First-principles data

Task: estimate the r2SCAN+rVV10 result for XeF2 adsorbed on amorphous SiO2 with 4.1 OH per nm² (coverage 0.69 per nm², reacted: split into XeF (on O) and F (on Si), 1 Xe-F bond opened) (remark: this method missed its lab check; one small patch, and a learned potential made the glass; the surface is metastable, as it has a lower form; other products may be lower).
Answer: reactive adsorption energy from the gas (negative if exothermic) -1.10 eV

Task: estimate the HSE06-D3//r2SCAN+rVV10 result for TiBr4 adsorbate on a bare silicon (100) substrate, p(2×2) buckled-dimer surface (coverage 0.85 per nm², reacted: split into TiBr3 (on Si) and Br (on Si), 1 Br-Ti bond opened) (remark: the same calculation in r2SCAN+rVV10 missed its lab check; other products may be lower).
Answer: reactive adsorption energy from the gas (negative if exothermic) -2.74 eV